DFT results

## F$_4$LiNa$_3$ (space group Pm$\bar{3}$m)
PBE+D4 results
remark: doubtful: it includes the strain energy of another functional's geometry
energy of mixing ΔE$_{mix}$ (reference states: LiF and NaF, both in space group Fm$\bar{3}$m): 52.84 meV atom⁻¹

## F$_3$LiNa$_2$ (space group Immm)
r2SCAN meta-GGA results
remark: doubtful: it includes the strain energy of another functional's geometry
energy of mixing ΔE$_{mix}$ (reference states: LiF and NaF, both in space group Fm$\bar{3}$m): 46.19 meV atom⁻¹

## F$_3$Li$_2$Na (space group Immm)
PBE+D3(BJ) results
remark: doubtful: the cell and its end members may not have kept one structure
energy of mixing ΔE$_{mix}$ (reference states: LiF and NaF, both in space group Fm$\bar{3}$m): 44.75 meV atom⁻¹